{"formula": "GaFe3YB", "sg": "P6/mmm", "xc": "r2SCAN", "crystallographic density Dx [g/cc]": 6.82, "energy above the convex hull of competing phases [meV atom⁻¹]": 92, "cohesive energy (E_coh) [eV/atom]": 4.81, "total DOS at the Fermi energy [per eV per atom]": 0.33}
{"formula": "TlO2H", "sg": "P21/c", "xc": "r2SCAN+rVV10", "net magnetization [μB/atom]": 0.00}
{"formula": "Sn4Y5", "sg": "P63/mcm", "xc": "r2SCAN", "net magnetization [μB/atom]": 0.00}
{"formula": "WVO4", "sg": "Pbcn", "xc": "r2SCAN", "crystallographic density Dx [g/cc]": 7.87, "energy above the convex hull of competing phases [meV atom⁻¹]": 37, "cohesive energy (E_coh) [eV/atom]": 6.41, "total DOS at the Fermi energy [per eV per atom]": 0.32}
{"formula": "NaCu2AsS4", "sg": "I-42m", "case": "(103) surface", "xc": "r2SCAN+rVV10", "E_surf [J/m^2]": 0.49}
{"formula": "Ti10SiSb5", "sg": "I422", "xc": "r2SCAN", "formation energy from the elements [eV/atom]": -0.61}
{"formula": "indium(III) sulfide (In2S3)", "sg": "Ia-3", "expt.": "In2S3 (β, I41/amd): band gap 2.0 eV", "xc": "HSE06", "calculated energy gap [eV]": 1.61}
{"formula": "Zr4AgHg3", "sg": "I4/mmm", "xc": "r2SCAN", "remark": "the magnetic order is undecided", "net magnetization [μB/atom]": 0.00}
{"formula": "Ba2Ru2Cu4As3P2", "sg": "I4/mmm", "xc": "r2SCAN", "crystallographic density Dx [g/cc]": 6.76, "cohesive energy (E_coh) [eV/atom]": 4.31, "total DOS at the Fermi energy [per eV per atom]": 0.516}
{"formula": "In7Bi3TlSbS18", "sg": "Pm", "xc": "HSE06+D3", "calculated Eg^dir [eV]": 0.77, "energy above the convex hull of competing phases [meV atom⁻¹]": 42}
{"formula": "GaO2H2F", "sg": "Cc", "xc": "r2SCAN", "net magnetization [μB/atom]": 0.00}
{"formula": "LiSi3As3", "sg": "P63/m", "xc": "r2SCAN+rVV10, for its lowest face", "surface formation energy per unit area [J/m^2]": 0.26, "surface ionization energy [eV]": 4.37}
{"formula": "AlBe2Cd2Ag2BS8", "sg": "P-4", "xc": "r2SCAN+rVV10", "net magnetization [μB/atom]": 0.00}
{"formula": "GaNaOS", "sg": "Cmc21", "case": "(010) face", "xc": "r2SCAN+rVV10", "E_vac − E_VBM [eV]": 5.89}
{"formula": "V5CuBiAg5Cs12Te24", "sg": "P1", "case": "(031) face", "xc": "r2SCAN+rVV10", "E_surf [J/m^2]": 0.21}
{"formula": "barium disilicide (BaSi2)", "sg": "Fd-3m", "expt.": "BaSi2 (orthorhombic, BaSi2 type, Pnma): band gap 1.3 eV (300 K, indirect; one of two listed values)", "xc": "HSE06", "calculated energy gap [eV]": 0.00}
{"formula": "Nb5Ge2Sb", "sg": "I4/mcm", "xc": "r2SCAN", "formation energy from the elements [eV/atom]": -0.47}
{"formula": "Rh3Co3Ta2", "sg": "Im-3m", "case": "H at an interstitial site (H_i)", "xc": "r2SCAN", "binding energy Eb of one inserted H atom [eV]": 0.40, "difference in total cell magnetic moment (with minus without one interstitial H atom) [μ_B]": -1.19}
{"formula": "Pb2Pr2O7", "sg": "Fd-3m", "case": "neutral O vacancy, O-rich", "xc": "r2SCAN", "energy of formation [eV]": 2.49}
{"formula": "NiNaKP2", "sg": "Fmmm", "xc": "r2SCAN", "net magnetization [μB/atom]": 0.00}
{"formula": "AuCu3O4", "sg": "P2/m", "xc": "r2SCAN", "formation energy from the elements [eV/atom]": -0.55}
{"formula": "Pt2Y4N", "sg": "Fd-3m", "case": "He at an interstitial site (He_i)", "xc": "r2SCAN", "difference in total cell magnetic moment (with minus without one interstitial He atom) [μ_B]": 0.00}
{"formula": "OsRuTe4", "sg": "P21212", "xc": "r2SCAN+rVV10", "net magnetization [μB/atom]": 0.00}
{"formula": "ordered NaIn0.5Ga0.5Se2", "sg": "P2/m", "xc": "r2SCAN", "incompressibility [GPa]": 37}